DFT results

An O atom (bonded to 1 In and 3 Zn; 3.53 Å from the defect) at an O vacancy (charge 0; the missing O was bonded to 2 In and 2 Zn; nearest metals In at 1.8 Å, In at 2.2 Å, Zn at 2.5 Å and Zn at 2.6 Å) in amorphous InGaZnO4 of low density (5.24 g/cm³) was studied in HSE06 on r²SCAN geometries (remark: such values missed their lab check; a learned potential made the glass; the sign means little, as η is near 1), where its ¹⁷O NMR quadrupolar coupling parameter C_Q equals 3.34 MHz. Within CCSD(T)//ωB97X-D3(BJ), the gas-phase dissociative electron attachment e⁻ + n-C4H10 → nPr + CH3⁻ (parent molecule: butane) (remark: not checked against measurements) is found to have a thermochemical reaction threshold ΔE(0 K) of 3.70 eV. Within rev-vdW-DF2, the surface reaction BH2Cl_ads → BHCl_ads + H_ads on single-crystal Mo(110) (remark: not checked against measurements) is found to have a reaction energy with each species adsorbed separately of -0.01 eV. Within r²SCAN + Boltzmann transport with a constant mean free path, orthorhombic perovskite SrNbO3 (crystal structure from r2SCAN, cell edges a, c, b in order of increasing length) (remark: not checked against measurements) is found to have a transverse ordinary magnetoresistance Δρ/ρ0 (three-axis mean, B × mean free path = 100 T·nm) of 0.49 %, a transverse ordinary magnetoresistance Δρ/ρ0 (three-axis mean, B × mean free path = 1000 T·nm) of 13 %, an orbital Δρ/ρ (B ∥ I, three-axis average, Bℓ = 100 T nm) of 0.23 % and an orbital Δρ/ρ (B ∥ I, three-axis average, Bℓ = 1000 T nm) of 6.7 %. Within r²SCAN+rVV10, the clean MgO(100) surface with an adsorbed Cu_5 cluster (lowest-energy structure lying parallel to the surface) (remark: the flat form isn't level) is found to have a shortest Cu-Cu distance in the cluster of 2.31 Å, a d_min(O_surf) of 1.96 Å, a cluster charge by Bader (QTAIM) partitioning of -0.30 e, a net spin magnetisation of the cluster by Hirshfeld partitioning of 0.7 μB and an adhesion energy relative to the free cluster frozen in its supported geometry (positive = bound) of 2.77 eV. Within r²SCAN-D4//ωB97X-D3(BJ), the gas-phase dissociative electron attachment e⁻ + Ti(NMe2)2(OH) → Ti(NMe2)(OH) + NMe2⁻ (remark: not checked against measurements) is found to have a thermochemical reaction threshold ΔE(0 K) of 3.05 eV. Within ωB97X-D3(BJ), gaseous BMe(OH)2⁺ (doublet, cation of: dihydroxy(methyl)borane) is found to have a R_B–C of 1.901 Å, a minimum center–ligand bond length r(B–O) of 1.303 Å, a largest B–O separation between centre and ligand of 1.310 Å, a narrowest C–B–O angle of 108 degrees, a θ_max(C–B–O) of 111 degrees and an angle O-B-O of 141 degrees. Within HSE06, Lu3TlC (Pm-3m) (r2SCAN structure) (remark: its Fermi surface is small, so slight doping could change this greatly) is found to have a specific Sharvin conductance, (001) plane of 0.0401 ×10¹⁵ S/m², a specific Sharvin conductance, (110) plane of 0.0366 ×10¹⁵ S/m² and a specific Sharvin conductance, (111) plane of 0.0373 ×10¹⁵ S/m².